Formula, Symmetry, System, Functional, Remark, Result, measured
ScMn2SrAsO3, I4mm, -, r²SCAN, not an altermagnet, current spin polarization P (maximized over direction) 0.00 %; maximal altermagnetic spin-splitting energy 0.00 eV; average altermagnetic (AM) splitting of opposite-spin bands 0.000 eV, -
AlNi5P, P4/mmm, -, r²SCAN, -, formation energy per atom -0.54 eV per atom, -
Ni3Ba3As4, C2/m, -, r²SCAN, -, calculated E_gap 0.00 eV, -
AlAg3P2, Pm, -, r2SCAN+rVV10, -, calculated density 6.18 g/cm^3; energy relative to the most stable decomposition products 70 meV per atom; E_coh per atom 3.57 eV per atom; density of states at the Fermi energy 0.18 per eV per atom, -
Hf2SiN4, P-3m1, -, r²SCAN, -, formation energy per atom -1.53 eV per atom, -
Bi2Zn3LaSb, R3m, -, r2SCAN+D4, -, formation energy per atom -0.33 eV per atom, -
LiFeAlH6, P31c, "(10-11) surface, no spin", r²SCAN, perhaps lowered by a distortion, surface formation energy 0.83 J/m², -
Ru2Co, P-3m1, -, PBEsol, -, shear modulus of elasticity 166 GPa; Young's modulus E 420 GPa, -
V6FeMg7O14, P-1, -, r2SCAN+U, -, shear modulus of elasticity 118 GPa; Young's modulus E 289 GPa, -
VNbSiO5, C2/c, -, r2SCAN+U, -, maximum atomic magnetic moment μ_max 2.12 Bohr magnetons; μ_0M_s 0.24 T; FM stabilisation energy against the most favourable competing order 10 meV per magnetic atom, -
K4PbO5, P-1, start: HSE06, GW (G0W0 from HSE06), -, calculated E_gap 3.98 eV, -
WCuSi2, P4/mmm, -, r²SCAN, -, calculated density 9.51 g/cm^3; energy relative to the most stable decomposition products 307 meV per atom; E_coh per atom 5.23 eV per atom; density of states at the Fermi energy 0.42 per eV per atom, -
V4NaO8, I-4, element: Na, r2SCAN+U, -, avg. E_bind per Na atom 2.84 eV; average voltage for full Na extraction 2.84 V; volume change upon sodium uptake relative to the sodium-free structure -0.4 %; energy above competing phases after complete Na removal 54 meV per atom; largest strain induced by complete sodium deinsertion 0.3 %, -
SrZrO3, R-3m, -, r²SCAN, -, calculated density 3.79 g/cm^3; E_coh per atom 6.48 eV per atom, "SrZrO3 (orthorhombic-I perovskite, Pnma): density = 5.46 g/cm³ (298 K, theoretical density)"
NdPd2Sb, P63/mcm, no spin, r2SCAN+rVV10, -, formation energy per atom -0.96 eV per atom, -
CoLa2SrO6, Cmc21, -, r2SCAN+U, -, volume 16.1 Å^3/atom, -
CuBS2 (031) surface, C222, -, r²SCAN, -, surface formation energy 0.40 J/m², -
Rh3CoO6, R3m, -, r2SCAN+U, -, formation energy per atom -1.07 eV per atom, -
ilmenite-type ZnSnO3, R-3, -, AFQMC on cohesion (with the RPA's size correction), -, atomisation energy per atom calculated with AFQMC 4.39 eV per atom; ratio of the correlation contribution to the total cohesive energy 45 %, -
TaHfPd2Se6, P-3m1, -, r2SCAN+rVV10, -, formation energy per atom -0.68 eV per atom, -
AlFeSc, Imma, -, PBEsol, -, B0 114 GPa, -
TiH (100) surface, Fm-3m, -, r²SCAN, -, surface formation energy 1.60 J/m², -
TiVO2, P63/mmc, -, HSE06, -, calculated minimum direct band gap 1.66 eV; calculated density 5.61 g/cm^3; energy relative to the most stable decomposition products 91 meV per atom, -
CdHgMg2Te4, I-4, "light: lamp, lifetime: 1, gap: HSE06, bands: semilocal", AMSET (on r2SCAN's bands), -, electron mobility μn in the solar cell 185.9 cm2/V·s; μh in the photovoltaic cell 21.9 cm2/V·s, -
Os2Fe2LaSr2NaO12, P4/mmm, -, r2SCAN+U, -, net spin moment 0.00 Bohr magnetons per atom, -
ScSiSe, P-3m1, -, r2SCAN+rVV10, -, calculated E_gap 0.00 eV, -
Al5GaBe2Si2N10 (10-1) surface, P21, -, r²SCAN, -, surface formation energy 2.14 J/m², -
Mn11Nb2ZrHf5, Pm, -, r²SCAN, the magnetic order is undecided, maximum atomic magnetic moment μ_max 3.18 Bohr magnetons; μ_0M_s 0.07 T; magnitude of the spin polarization at the Fermi level 6 %, -
MgSrTe2, P-3m1, -, r2SCAN+rVV10, -, volume 31.3 Å^3/atom, -
Fe9C2, P321, -, "r2SCAN with spin-orbit coupling, self-consistent", -, K (self-consistent r2SCAN+SOC) 2.96 MJ/m³; MCA energy per magnetic atom calculated self-consistently with r²SCAN 0.244 meV, -
BeCuPt2, Fm-3m, -, PBEsol, -, net spin moment 0.00 Bohr magnetons per atom, -
WAl3O6, R32, -, HSE06, -, calculated minimum direct band gap 2.42 eV; calculated band gap including spin-orbit coupling 1.78 eV, -